First-principles data

- (011)-oriented TcNi3Ge4 surface [Pm]: PET-MAD (on structures that it relaxed, not DFT) dissociative adsorption barrier of gas-phase H2 (MLIP, on MLIP-relaxed structures) 0.00 eV, energy barrier for H2(ads) dissociation from a machine learning force field (MLFF), with structures optimised by the same model 0.02 eV
- (0001)-oriented Nb2In2C surface [R-3m]: PET-MAD (on structures that it relaxed, not DFT) dissociative adsorption barrier of gas-phase H2 (MLIP, on MLIP-relaxed structures) 0.86 eV